Computed values

When a neutral N vacancy (site 1 of 4) in CrMoN2 (space group P3m1) (32-atom cell, from the pure elements) is calculated with PET-OMAD-S (machine-learned potential), the defect formation energy is 1.7 eV.